LDA run on Ni3Y2PCl (No. 160) finished: electronic DOS in a window of about ±0.2 eV centered on the Fermi energy = 0.510 states/eV per atom
PBEsol run on L21 SnCuNi2 finished: electronic DOS in a window of about ±0.2 eV centered on the Fermi energy = 0.540 states/eV per atom, mean Fermi velocity ⟨vF⟩ = 6.220 10⁵ m/s
PW91 run on HFeSe2 (No. 58), +2.4% biaxial strain in the (001) plane, other dimensions held (remark: doubtful) finished: electronic DOS in a window of about ±0.2 eV centered on the Fermi energy = 0.555 states/eV per atom, spin polarisation of the electronic states near the Fermi level = -30.10 %
RPBE run on intermetallic PtCu2Al (No. 65) finished: electronic DOS in a window of about ±0.2 eV centered on the Fermi energy = 0.381 states/eV per atom, mean Fermi velocity ⟨vF⟩ = 6.529 10⁵ m/s
PBEsol run on strontium manganese sulfide Sr2MnS4 (No. 139) finished: electronic DOS in a window of about ±0.2 eV centered on the Fermi energy = 0.429 states/eV per atom, spin polarisation of the electronic states near the Fermi level = 38.07 %, largest local magnetic moment (spin contribution) = 2.924 μ_B
optB86b-vdW run on ReAsF (No. 187), at 1.5 GPa finished: electronic DOS in a window of about ±0.2 eV centered on the Fermi energy = 0.688 states/eV per atom
vdW-DF-cx run on Ga2Ge2Te5 (No. 164) finished: electronic DOS in a window of about ±0.2 eV centered on the Fermi energy = 0.359 states/eV per atom
PBE run on GaB3N2Sb2 (No. 156) finished: electronic DOS in a window of about ±0.2 eV centered on the Fermi energy = 0.164 states/eV per atom
PBE run on manganese iron cadmium germanide Mn2Fe4CdGe (No. 166) finished: electronic DOS in a window of about ±0.2 eV centered on the Fermi energy = 1.409 states/eV per atom, spin polarisation of the electronic states near the Fermi level = -7.43 %, largest local magnetic moment (spin contribution) = 1.996 μ_B
r²SCAN run on hafnium zirconium ruthenium nitride Hf2ZrRuN4 (No. 47), -1.6% biaxial strain in the (001) plane finished: electronic DOS in a window of about ±0.2 eV centered on the Fermi energy = 0.341 states/eV per atom, strain energy per atom = 10.09 meV atom⁻¹, mean in-plane stress (negative in compression) = -8.845 GPa
optB86b-vdW run on PtHfS2Te2, 2D sheet, +3% uniaxial strain in its plane, at right angles to a shortest lattice vector (remark: doubtful) finished: electronic DOS in a window of about ±0.2 eV centered on the Fermi energy = 0.219 states/eV per atom
PBE+D3(BJ) run on silver boride Ag2B (No. 136) finished: electronic DOS in a window of about ±0.2 eV centered on the Fermi energy = 0.370 states/eV per atom
PBEsol run on MnCrF4 (Cmmm) finished: electronic DOS in a window of about ±0.2 eV centered on the Fermi energy = 0.360 states/eV per atom, spin polarisation of the electronic states near the Fermi level = -100 %, largest local magnetic moment (spin contribution) = 4.483 μ_B
r2SCAN+rVV10 run on SnVS2Se2 (No. 156) finished: electronic DOS in a window of about ±0.2 eV centered on the Fermi energy = 0.363 states/eV per atom, spin polarisation of the electronic states near the Fermi level = 74.97 %, largest local magnetic moment (spin contribution) = 1.390 μ_B
r²SCAN run on intermetallic Cd3Y2Pb3 (No. 187) finished: electronic DOS in a window of about ±0.2 eV centered on the Fermi energy = 0.408 states/eV per atom
rev-vdW-DF2 run on intermetallic RhCo (No. 187), +1% biaxial strain in the (0001) plane finished: electronic DOS in a window of about ±0.2 eV centered on the Fermi energy = 1.252 states/eV per atom, mean Fermi velocity ⟨vF⟩ = 3.299 10⁵ m/s, spin polarisation of the electronic states near the Fermi level = -6.70 %, largest local magnetic moment (spin contribution) = 1.872 μ_B, strain energy per atom = 3.499 meV atom⁻¹, mean in-plane stress (negative in compression) = 4.590 GPa